DFT results

[r²SCAN] monoclinic InCa2SbO6 (C2/m), biaxially strained by -0.8% in the (100) plane (remark: without LO-TO splitting): ω_max(Γ) = 762 cm-1